beta-Si3N4, Au at an interstitial site, charge 0, spin 1/2, about C3h symmetry, nucleus: N with 3 Si at 1.74 to 1.75 Å, 2.88 Å from the atom with the most spin, mean of 6 alike by DD-PBE0 on HSE06 geometries -> isotropic hyperfine parameter A_iso of ¹⁴N 4.75 MHz, ¹⁴N anisotropic hyperfine constant b (A∥ = a + 2b) 1.44 MHz, ¹⁴N nuclear quadrupole coupling constant -2.32 MHz, atomic spin population (Voronoi partitioning) 0.032 electrons
hexagonal GaN, substitutional Sb impurity at the N site, charge +2, spin 1, about C1 symmetry, nucleus: N with 4 Ga at 1.91 to 1.98 Å, 3.17 Å from the atom with the most spin by hybrid DFT (HSE06) (remark: the ground state is unsure) -> isotropic hyperfine parameter A_iso of ¹⁴N 5.80 MHz, ¹⁴N anisotropic hyperfine constant b (A∥ = a + 2b) 2.47 MHz, ¹⁴N nuclear quadrupole coupling constant 0.72 MHz, η_EFG 0.31, atomic spin population (Voronoi partitioning) 0.093 electrons, s-orbital spin population in the atom's PAW sphere 0.005 electrons
wurtzite AlN [P63mc, hexagonal], substitutional As impurity at the N site, charge +2, spin 1, about Cs symmetry, nucleus: N with 4 Al at 1.86 to 1.92 Å, 3.01 Å from the atom with the most spin, mean of 2 alike by DD-PBE0 on HSE06 geometries -> isotropic hyperfine parameter A_iso of ¹⁴N 5.59 MHz, ¹⁴N anisotropic hyperfine constant b (A∥ = a + 2b) 2.91 MHz, ¹⁴N nuclear quadrupole coupling constant -0.41 MHz, atomic spin population (Voronoi partitioning) 0.108 electrons
Si2N2O [Cmc21], Al on Si's site, charge +1, spin 1, about C1 symmetry, nucleus: N with 2 Si at 1.76 to 1.77 Å and 1 Al at 1.90 Å, with the most spin, mean of 2 alike by hybrid DFT (HSE06) -> isotropic hyperfine parameter A_iso of ¹⁴N 12.0 MHz, ¹⁴N anisotropic hyperfine constant b (A∥ = a + 2b) 17.9 MHz, ¹⁴N nuclear quadrupole coupling constant 4.51 MHz, η_EFG 0.37, atomic spin population (Voronoi partitioning) 0.762 electrons, s-orbital spin population in the atom's PAW sphere 0.018 electrons
cubic BN, substitutional O impurity at the N site, charge 0, spin 1/2, about Td symmetry, nucleus: N with 4 B at 1.56 Å, 2.92 Å from the atom with the most spin, mean of 24 alike by r²SCAN on HSE06 geometries (remark: this charge is never the stable one; may not be the lowest state of this charge; not fully relaxed; the cell is far too small for this state; in a test radical the isotropic part was over 25% off the all-electron value) -> isotropic hyperfine parameter A_iso of ¹⁴N 1.45 MHz, ¹⁴N anisotropic hyperfine constant b (A∥ = a + 2b) -0.02 MHz